Formula & Symmetry & Case & Functional & WF [eV] \\
\hline
SrPt$_2$GaAl(100) slab & I-4m2 & 4.2 Å film & WC & 3.05 \\